formula  symmetry  method  result
AlCuGaMn  Pmmm, orthorhombic  r2SCAN + spin-orbit coupling  magnetocrystalline anisotropy constant 0.047 MJ/m³; anisotropy energy E_ani 0.016 meV per magnetic atom; magnetic anisotropy field HK 0.19 T; κ (magnetic hardness) 0.38; upper bound on (BH)_max 67 kJ/m³; spin-only saturation magnetization μ₀M_s 0.63 T
RhSr  Pnma, orthorhombic  r²SCAN  rhodium 4d occupation number per atom 8.7; centroid of the occupied Rh 4d PDOS (EF = 0) -2.09 eV